r2SCAN+rVV10 + spin-orbit coupling run on single Si atom adsorbed on suspended single-layer black phosphorus (remark: such values missed their lab check) finished: (0/+) charge transition level above the VBM = -0.10 eV, (0/+) charge transition level below the CBM = 1.13 eV, Fermi-level position of the +1/0 charge-state transition, with the vacuum level as zero = -5.29 eV
HSE run on InAl3P4 (P-43m), Ni on In's site, an ordered alloy (remark: less sure for a partly filled d or f shell; a charge may not be stable; the host's gap may be too narrow; this method missed its lab check) finished: (2−/−) charge transition level above the VBM = 2.16 eV, (2−/−) charge transition level below the CBM = 0.24 eV
HSE run on Pb2ZrTiO6 (R3m), Ir on Ti's site (remark: spin-orbit coupling matters here, and is left out; less sure for a partly filled d or f shell; a charge may not be stable; an unsure finite-size correction; the host's gap is unsure) finished: (3+/5+) charge transition level above the VBM = 0.00 eV, (3+/5+) charge transition level below the CBM = 3.92 eV
G0W0 from r2SCAN + r2SCAN+rVV10 relaxation energies run on Al₂SbAs (P-4m2, no. 115), C at an interstitial site (Cᵢ), ordered alloy (remark: a lower state may be missing; spin-orbit coupling matters here, and is left out; not converged with the cell's size; not checked against measurements) finished: (0/+) charge transition level above the VBM = 0.32 eV, (−/0) charge transition level above the VBM = 1.17 eV
r2SCAN+rVV10 with HSE06 band edges + a hydrogenic model with r2SCAN's band mass run on gallium antimonide, Ag at an interstitial site (Agᵢ) (remark: an unsure finite-size correction; a lower state may be missing; spin-orbit coupling matters here, and is left out; less sure for a partly filled d or f shell) finished: (0/+) charge transition level above the VBM = 0.88 eV, (0/+) charge transition level below the CBM = 0.00 eV
DD-r2SCAN run on alpha-Al2O3 (R-3c), interstitial Ta, net spin 2 μB at charge +1 and 1 μB at charge 0 finished: (0/+) charge transition level above the VBM = 8.30 eV, (0/+) charge transition level below the CBM = 1.85 eV
r2SCAN+rVV10 with HSE06 band edges run on 3R-molybdenum disulfide (R3m, no. 160), Pt incorporated on the Mo sublattice (Pt_{Mo}) (remark: spin-orbit coupling matters here, and is left out; less sure for a partly filled d or f shell) finished: (0/+) charge transition level above the VBM = 0.17 eV, (0/+) charge transition level below the CBM = 1.26 eV, (−/0) charge transition level above the VBM = 0.67 eV, (−/0) charge transition level below the CBM = 0.76 eV
HSE run on HZO (Pc, no. 7), Ti incorporated on the Hf sublattice paired with La incorporated on the Zr sublattice (Ti_{Hf}–La_{Zr}), ordered alloy, lowest-energy configuration for each charge state (remark: the pair may not be bound; not checked against measurements) finished: (3−/2−) charge transition level above the VBM = 5.32 eV, pressure coefficient of the (-2/-3) charge transition level with respect to the valence band edge = 25 meV/GPa, pressure coefficient of EC − ε(-2/-3) = -14 meV/GPa
r2SCAN with HSE06 band edges run on bixbyite scandium oxide, Mn incorporated on the Sc sublattice (Mn_{Sc}), 8a site, CN = 6 (O), d_avg = 2.12 Å (remark: less sure for a partly filled d or f shell; the host's gap may be too narrow; this method missed its lab check) finished: (0/+) charge transition level above the VBM = 2.66 eV, (0/+) charge transition level below the CBM = 3.03 eV, (−/0) charge transition level above the VBM = 3.28 eV, (−/0) charge transition level below the CBM = 2.42 eV
DD-RSH-CAM run on ferroelectric orthorhombic zirconia, Nb incorporated on the Zr sublattice (Nb_{Zr}) (remark: less sure for a partly filled d or f shell; an unsure finite-size correction; the carriers may be the host's own; a charge may not be stable; this method missed its lab check) finished: (5−/4−) charge transition level above the VBM = 6.07 eV, (5−/4−) charge transition level below the CBM = 0.41 eV
DD-RSH-CAM run on MgZnO₂ (Pmc2₁, no. 26), N incorporated on the O sublattice (N_{O}), ordered alloy, substitution at a 2a site surrounded by 2 magnesium and 2 zinc atoms, on average 1.98 Å away (remark: the host's gap may be too wide; this method missed its lab check) finished: (0/3+) charge transition level above the VBM = 2.33 eV, (0/3+) charge transition level below the CBM = 3.40 eV, (−/0) charge transition level above the VBM = 3.88 eV, (−/0) charge transition level below the CBM = 1.85 eV
r2SCAN with HSE06 band edges run on cubic boron arsenide, Bi incorporated on the B sublattice (Bi_{B}) (remark: spin-orbit coupling matters here, and is left out) finished: (+/2+) charge transition level above the VBM = 0.60 eV, (+/2+) charge transition level below the CBM = 1.23 eV, (0/+) charge transition level above the VBM = 1.13 eV, (0/+) charge transition level below the CBM = 0.70 eV
dielectric-dependent range-separated hybrid r2SCAN run on monolayer puckered SnS (free-standing) containing Sn_S (remark: a charge is only barely stable; such values missed their lab check) finished: (0/+) charge transition level above the VBM = 1.04 eV, (0/+) charge transition level below the CBM = 2.04 eV, Fermi-level position of the +1/0 charge-state transition, with the vacuum level as zero = -4.63 eV
r2SCAN with HSE06 band edges run on rhombohedral LaAlO3 (R-3c), Rh on La's site (remark: less sure for a partly filled d or f shell; r2SCAN misplaces the host's 4f levels; a charge may not be stable; the host's gap may be too narrow) finished: (3−/2−) charge transition level above the VBM = 5.13 eV, (3−/2−) charge transition level below the CBM = 0.19 eV
HSE run on diamond cubic Si (Fd-3m), Ti on Si's site (remark: less sure for a partly filled d or f shell; this method missed its lab check) finished: (−/0) charge transition level above the VBM = 0.97 eV, (−/0) charge transition level below the CBM = 0.17 eV; vs observed: Si (Fd-3m): defect level above the valence band = 0.26 eV (for Ti, acceptor), defect level below the conduction band = 0.09 eV (single crystal, for Ti, acceptor, -/0, DLTS)
DD-r2SCAN run on rutile tin dioxide, Os incorporated on the Sn sublattice (Os_{Sn}), lowest-energy structure taken separately for each charge (remark: not checked against measurements) finished: (+/2+) charge transition level above the VBM = 1.07 eV, pressure coefficient of the (+2/+1) charge transition level with respect to the valence band edge = 5 meV/GPa, pressure coefficient of EC − ε(+2/+1) = 49 meV/GPa
DD-RSH-CAM run on ZrSiO4 (I41/amd), Ca on Zr's site (remark: a charge may not be stable) finished: (−/0) charge transition level above the VBM = 1.96 eV, (−/0) charge transition level below the CBM = 6.03 eV, (2−/−) charge transition level above the VBM = 1.97 eV, (2−/−) charge transition level below the CBM = 6.02 eV
r2SCAN with HSE06 band edges run on MgO (Fm-3m), B on O's site (remark: an unsure finite-size correction; the host's gap may be too narrow) finished: (3+/4+) charge transition level above the VBM = 1.89 eV
HSE run on alpha-quartz silica, Si vacancy paired with P incorporated on the Si sublattice (V_{Si}–P_{Si}), spin magnetic moments of 0 and 1 μB in charge states -1 and -2, respectively (remark: one charge is never the lowest (negative U)) finished: (2−/−) charge transition level above the VBM = 5.23 eV, (2−/−) charge transition level below the CBM = 2.59 eV
HISS run on 4H-SiC (P63mc), Sc on Si's site next to interstitial C, on the quasi-cubic site of Si, net spin 1 μB at charge 0 and 0 μB at charge -1, in a metastable form at charge -1 (remark: this method missed its lab check) finished: (−/0) charge transition level above the VBM = 2.36 eV, (−/0) charge transition level below the CBM = 1.32 eV
DD-r2SCAN run on beta-Ga2O3 (C2/m), N on O's site next to Sn on Ga's site, in its lowest form at each charge (remark: the pair may not be bound; not checked against measurements) finished: (+/2+) charge transition level above the VBM = 1.53 eV, pressure coefficient of the (+2/+1) charge transition level with respect to the valence band edge = -10 meV/GPa, pressure coefficient of EC − ε(+2/+1) = 55 meV/GPa
DD-r2SCAN run on gallium phosphide, Ga antisite on the P site (Ga_{P}), spin magnetic moments of 2 and 1 μB in charge states 0 and -1, respectively (remark: the spin is unsure) finished: (−/0) charge transition level above the VBM = 0.86 eV, (−/0) charge transition level below the CBM = 1.49 eV
r²SCAN run on hafnon (hafnium silicate), N incorporated on the O sublattice (N_{O}), spin magnetic moments of 1 and 2 μB in charge states +4 and +3, respectively (remark: it has rearranged away from the named sites; the same atoms are lower as another defect; one charge is never the lowest (negative U); the spin is unsure; this method missed its lab check) finished: (3+/4+) charge transition level above the VBM = 1.97 eV, (3+/4+) charge transition level below the CBM = 4.02 eV
DD-RSH-CAM run on zinc selenide, Bi incorporated on the Se sublattice (Bi_{Se}) (remark: spin-orbit coupling matters here, and is left out; this method missed its lab check) finished: (+/3+) charge transition level above the VBM = 0.36 eV, (+/3+) charge transition level below the CBM = 2.72 eV, (0/+) charge transition level above the VBM = 1.02 eV, (0/+) charge transition level below the CBM = 2.06 eV, (−/0) charge transition level above the VBM = 1.60 eV, (−/0) charge transition level below the CBM = 1.48 eV